DFT results

formula	symmetry	case	method	calculated bandgap [eV]
ordered Mg₀.₆₂₅Zn₀.₃₇₅S₀.₅Se₀.₅	Cm	on the lattice of Cd5Zn3S4Se4	HSE06+D3(BJ)	2.8